[DFT-HSE06] Ba2CPNIBr [Cm], 1 + 1 superlattice: calculated E_gap = 3.51 eV
[SevenNet-l3i5 (machine-learned potential)] TaNiPt [C2/m], 2 + 2 superlattice: B_0 = 217 GPa
[DFT-HSE06] Hg2ZnCdS4 [Pm], 2 + 2 superlattice: D_calc = 6.046 g/cm3, mean NN distance = 2.466 Å, cell parameter a = 7.100 Å, unit-cell parameter b = 4.081 Å, c-axis length = 13.60 Å, β (conventional cell) = 99.64 °
[AM05] LiYCu2P2 [P-3m1]: density of states within about 0.4 eV of the Fermi energy = 0.096 states/eV per atom
[DFT-PBEsol] VZnAlGa [Pmm2], 4 + 4 superlattice: formation energy per atom = -0.17 eV atom⁻¹
[rev-vdW-DF2] TiPt2Se3S3 [R-3], 2 + 2 superlattice: V/N = 20.6 Å³ per atom
[SOGGA] BaLaLuO2 [Pmmn], 2 + 2 superlattice: V/N = 29.1 Å³ per atom
[DFT-HSE06] Sc6Ru4FeCo [P4/mmm], 1 + 1 superlattice: net magnetic moment μ = 0.22 μB per atom
[PET-MAD-S 1.6+D3(BJ) (machine-learned potential)] 4H-SnS2: V/N = 22.9 Å³ per atom
[DFT-PBEsol] NbSe [P-6m2]: V/N = 17.3 Å³ per atom
[DFT-HSE06] MnCdSe2 [P-3m1], 1 + 1 superlattice: maximum site-projected spin moment = 4.485 μ_B
[DFT-r2SCAN] NbNiPd [Pmmm], 1 + 1 superlattice: V/N = 14.3 Å³ per atom
[LAK] Pt2SnGeO2 [Pc], 1 + 1 superlattice: calculated E_gap = 1.06 eV
[PBEsol+D3(BJ)] zinc-blende ZnSe [F-43m]: hole effective mass (harmonic mean over directions) = 0.228 m0; vs measured: hole mass 0.6 m_e (zincblende, 300 K)
[MACE-MPA-0 (machine-learned potential)] Hf4WRu [P4/mmm]: Hill shear modulus = 41.87 GPa, E_Hill = 114.0 GPa, elastic stiffness c11 = 206.6 GPa, elastic stiffness c12 = 113.9 GPa, elastic stiffness c13 = 104.4 GPa, elastic stiffness c33 = 178.1 GPa
[HSE06+D3(BJ)] Ta2CSeTe, 2D sheet, two layers, parallel, Te over Ta: density of states within about 0.2 eV of the Fermi energy = 0.167 states/eV per atom
[DFT-HSE06] Ba2Cu2BiAs [P-6m2], 1 + 1 superlattice (remark: doubtful: it includes the strain energy of another functional's geometry): formation energy per atom = -0.80 eV atom⁻¹
[HSE12s] Zr4SeS [C2/m]: calculated E_gap = 0.00 eV
[DFT (LDA)] VNiSi [P63/mmc] (remark: doubtful: it includes the strain energy of another functional's geometry): formation energy per atom = -0.55 eV atom⁻¹
[BLYP] MgIr2CoC [P4/mmm] (remark: doubtful): V/N = 13.4 Å³ per atom
[M06-SX] NaRhSe2 [R-3m]: calculated E_gap = 1.93 eV
[PBE0] CaPbP2 [I-42d]: calculated E_gap = 2.08 eV
[PBEsol+DMFT] tetrataenite (NiFe): calculated E_gap = 0.00 eV
[DFT-r2SCAN] MgCdZnHgSe4 [Pmm2], 1 + 1 superlattice: formation energy per atom = -0.81 eV atom⁻¹
[LAK] YLuBiO2 [Cmmm], 1 + 1 superlattice (remark: doubtful): 589 nm reflectivity = 9.408 %, n at 589 nm = 1.876, optical constant k at λ = 589 nm = 0.107
[RPA@r²SCAN] L12 VRh3: formation energy per atom = -0.41 eV atom⁻¹
[DFT-PBEsol] Sr2Ca4SeTe5 [C2/m]: V/N = 31.7 Å³ per atom
[DFT-r2SCAN] Na2RhSbSe4 [P2/m], 1 + 1 superlattice: D_calc = 5.276 g/cm3, mean NN distance = 2.717 Å, cell parameter a = 6.778 Å, unit-cell parameter b = 3.929 Å, c-axis length = 7.293 Å, β (conventional cell) = 108.1 °
[rSCAN] chalcopyrite-type CuPN2: calculated E_gap = 2.18 eV
[WC] AgAu [P4/nmm], 2 + 2 superlattice: density of states within about 0.4 eV of the Fermi energy = 0.281 states/eV per atom
[DFT-HSE06] ZrTiSi4 [Amm2], 1 + 1 superlattice: calculated E_gap = 0.00 eV
[DFT-PBEsol] GdYIn2Al4 [P4/mmm], 1 + 1 superlattice: density of states within about 0.4 eV of the Fermi energy = 0.422 states/eV per atom, spin polarisation of the electronic states near the Fermi level = -16.16 %, Hill shear modulus = 55.83 GPa, E_Hill = 133.2 GPa, elastic stiffness c11 = 143.0 GPa, elastic stiffness c12 = 42.20 GPa